{"compound": "gaseous Si(NH2)⁻", "system": "triplet, anion of: amidosilicon", "method": "ωB97X-D3(BJ)", "remark": "a ground state's spin is unsure; the ion is at best metastable", "R_Si–N [angstrom]": 1.829}
{"compound": "β-Si3N4(0001) with 6.0 NH2 and 6.0 NH per nm²", "system": "band of the C-H stretch of CH3 bonded to N (the 2nd highest in wavenumber of 3 such; 3 modes per cell) at the reacting site after the step N-H* + SiMe2(NMe2)2 → N-SiMe(NMe2)2* + CH4, 1.5 nm² cell", "method": "GGA-PBEsol", "remark": "not checked against measurements; the product may have lower forms", "absolute IR intensity A per cell (E-field perpendicular to the surface) [km/mol]": 17}